With hybrid DFT (HSE06), we obtain for In2Al5P3As4 (R3m) (at 4 GPa) a calculated band gap of 1.33 eV.
With LAK, we obtain for Mg4Pt2GaPb (P-6m2) (on the lattice of Mg4Pt2GaGe) a calculated band gap of 0.00 eV.